Relaxed structures from a DFT study of Te on As's site next to a vacancy of As in GaAs (F-43m)

They can include metastable forms, forms that only their symmetry keeps from distorting, and reference structures, such as a clean host or a free molecule. Many lattices were held, and may come from another functional. Learned potentials proposed many of the starting structures, and made any amorphous part.

A supercell with the defect (106 As, 108 Ga and 1 Te atoms, charge +2), relaxed in r2SCAN:
215
Lattice="0 0 -17.0037 17.0042 0 0 0 -17.0043 0" pbc="T T T"
Ga 8.47 -14.135 -16.986
Ga 2.837 -8.514 -17.001
Ga 0.036 -5.701 -16.985
Ga 11.42 -5.77 -16.943
Ga 8.401 -2.749 -16.944
Ga 11.084 -16.742 -16.775
Ga 14.452 -3.104 -16.747
As 1.397 -15.594 -15.604
As 7.074 -15.58 -15.586
As 12.783 -15.568 -15.558
As 4.239 -12.755 -15.593
As 15.58 -12.774 -15.605
As 9.916 -12.743 -15.584
As 1.416 -9.932 -15.593
As 7.081 -9.917 -15.589
As 12.756 -9.922 -15.589
As 4.254 -7.089 -15.589
As 9.912 -7.097 -15.576
As 15.595 -7.097 -15.584
As 1.428 -4.255 -15.583
As 7.075 -4.26 -15.578
As 4.249 -1.415 -15.59
As 15.615 -1.387 -15.551
As 12.744 -4.274 -15.531
As 9.904 -1.427 -15.538
Ga 5.653 -14.161 -14.166
Ga 17.002 -14.173 -14.179
Ga 2.832 -11.339 -14.168
Ga 8.494 -11.329 -14.163
Ga 14.173 -11.349 -14.182
Ga 0.011 -8.52 -14.164
Ga 5.669 -8.502 -14.166
Ga 11.345 -8.514 -14.163
Ga 2.844 -5.679 -14.162
Ga 8.506 -5.666 -14.159
Ga 5.658 -2.828 -14.165
Ga 2.823 0.001 -14.182
Ga 8.468 -16.966 -14.125
Ga 11.314 -14.141 -14.138
Ga 14.211 -5.709 -14.118
Ga 0.035 -2.858 -14.133
Ga 11.348 -2.823 -14.107
Ga 14.156 -0.015 -14.119
As 4.238 -15.587 -12.761
As 15.59 -15.586 -12.752
As 1.412 -12.758 -12.758
As 7.077 -12.749 -12.754
As 4.25 -9.92 -12.755
As 9.918 -9.915 -12.752
As 15.588 -9.934 -12.761
As 1.423 -7.095 -12.753
As 7.088 -7.083 -12.752
As 4.257 -4.254 -12.752
As 9.914 -15.575 -12.734
As 12.759 -12.745 -12.744
As 12.752 -7.098 -12.739
As 9.918 -4.254 -12.742
As 15.602 -4.258 -12.731
As 1.429 -1.413 -12.742
As 7.075 -1.42 -12.742
As 12.755 -1.417 -12.709
Ga 5.65 -16.996 -11.332
Ga 11.325 -16.991 -11.31
Ga 2.829 -14.17 -11.336
Ga 8.486 -14.154 -11.323
Ga 14.172 -14.17 -11.33
Ga 0.001 -11.343 -11.336
Ga 5.663 -11.333 -11.332
Ga 11.333 -11.322 -11.328
Ga 2.839 -8.508 -11.332
Ga 8.504 -8.499 -11.33
Ga 14.181 -8.523 -11.331
Ga 0.018 -5.686 -11.322
Ga 5.673 -5.668 -11.33
Ga 11.343 -5.671 -11.323
Ga 2.85 -2.839 -11.328
Ga 8.501 -2.83 -11.324
Ga 14.186 -2.847 -11.31
Ga 0.002 0 -11.33
As 1.417 -15.588 -9.917
As 7.07 -15.583 -9.922
As 12.756 -15.581 -9.915
As 4.246 -12.753 -9.921
As 15.587 -12.753 -9.917
As 9.915 -12.739 -9.923
As 1.417 -9.924 -9.92
As 7.084 -9.915 -9.92
As 12.755 -9.915 -9.905
As 4.255 -7.087 -9.92
As 9.922 -7.083 -9.914
As 15.592 -7.101 -9.921
As 1.432 -4.256 -9.923
As 12.756 -4.255 -9.912
As 7.087 -4.249 -9.913
As 4.255 -1.418 -9.905
As 9.915 -1.415 -9.913
As 15.594 -1.415 -9.915
Ga 8.486 -16.999 -8.511
Ga 0.001 -14.17 -8.502
Ga 5.657 -14.166 -8.499
Ga 11.336 -14.151 -8.516
Ga 2.832 -11.338 -8.501
Ga 8.498 -11.329 -8.502
Ga 14.171 -11.342 -8.493
Ga 0.005 -8.514 -8.497
Ga 5.669 -8.502 -8.501
Ga 11.342 -8.487 -8.486
Ga 2.842 -5.673 -8.501
Ga 8.505 -5.666 -8.499
Ga 14.176 -5.685 -8.511
Ga 0.02 -2.836 -8.516
Ga 5.684 -2.83 -8.486
Ga 11.35 -2.821 -8.502
Ga 2.829 0 -8.494
Ga 14.167 -0.004 -8.502
As 4.246 -15.587 -7.08
As 9.897 -15.558 -7.127
As 15.585 -15.589 -7.09
As 1.415 -12.755 -7.084
As 12.751 -12.759 -7.08
As 7.077 -12.745 -7.088
As 4.25 -9.919 -7.087
As 9.922 -9.917 -7.087
As 15.587 -9.923 -7.079
As 1.424 -7.092 -7.086
As 7.087 -7.082 -7.085
As 12.756 -7.061 -7.06
As 15.617 -4.273 -7.127
As 4.252 -4.248 -7.086
As 9.929 -4.241 -7.091
As 1.41 -1.42 -7.079
As 7.108 -1.415 -7.062
As 12.757 -1.412 -7.081
Ga 5.67 -17.002 -5.67
Ga 11.299 -16.962 -5.722
Ga 16.993 -16.997 -5.668
Ga 2.825 -14.171 -5.664
Ga 8.495 -14.162 -5.681
Ga 14.177 -14.18 -5.67
Ga -0.001 -11.345 -5.664
Ga 5.661 -11.333 -5.669
Ga 11.337 -11.335 -5.672
Ga 2.837 -8.509 -5.668
Ga 8.502 -8.506 -5.678
Ga 14.173 -8.5 -5.669
Ga 0.007 -5.674 -5.679
Ga 5.664 -5.668 -5.678
Ga 14.212 -2.87 -5.725
Ga 2.835 -2.834 -5.671
Ga 8.554 -2.827 -5.651
Ga 11.343 -5.614 -5.648
As 7.085 -15.58 -4.257
As 12.73 -15.604 -4.268
As 4.245 -12.755 -4.252
As 9.913 -12.75 -4.26
As 1.414 -9.923 -4.251
As 7.085 -9.915 -4.253
As 12.755 -9.919 -4.254
As 4.253 -7.083 -4.252
As 9.945 -7.089 -4.267
As 15.591 -7.082 -4.255
As 1.418 -4.255 -4.258
As 7.081 -4.224 -4.267
As 4.25 -1.414 -4.255
As 15.565 -1.438 -4.267
As 1.404 -15.597 -4.249
As 15.577 -12.765 -4.248
As 12.78 -4.173 -4.235
As 9.99 -1.39 -4.235
Ga 11.359 -14.145 -2.862
Ga 8.452 -5.717 -2.929
Ga 14.158 -5.662 -2.868
Ga 0.023 -2.807 -2.861
Ga 11.941 -2.22 -2.893
Ga 13.941 -0.222 -2.865
Ga 8.506 -0.008 -2.87
Ga 5.663 -14.17 -2.838
Ga 16.925 -14.25 -2.84
Ga 2.806 -11.364 -2.836
Ga 8.5 -11.335 -2.841
Ga 14.171 -11.336 -2.839
Ga -0.001 -8.506 -2.837
Ga 5.664 -8.506 -2.84
Ga 11.337 -8.518 -2.834
Ga 2.834 -5.669 -2.84
Ga 5.653 -2.833 -2.834
Ga 2.835 0.001 -2.84
As 15.439 -15.735 -1.46
As 9.888 -15.543 -1.46
As 15.63 -4.282 -1.459
Te 10.109 -4.061 -1.504
As 4.24 -15.578 -1.423
As 1.366 -12.804 -1.432
As 7.073 -12.742 -1.425
As 12.751 -12.748 -1.42
As 4.239 -9.93 -1.424
As 9.919 -9.924 -1.42
As 15.596 -9.93 -1.422
As 1.427 -7.096 -1.423
As 7.094 -7.076 -1.41
As 12.786 -7.108 -1.434
As 4.246 -4.251 -1.42
As 1.423 -1.419 -1.42
As 7.062 -1.383 -1.436
Ga 5.646 -16.984 -0.001
Ga 16.994 -16.998 -0.043
Ga 2.817 -14.17 -0.007
Ga 14.175 -14.181 -0.042
Ga 0.001 -11.354 -0.007
Ga 5.656 -11.333 0.002
Ga 11.337 -11.333 0.001
Ga 8.504 -8.515 -0.006
Ga 14.191 -8.525 0.001
Ga 5.656 -5.666 -0.006
Ga 2.837 -2.834 0.001
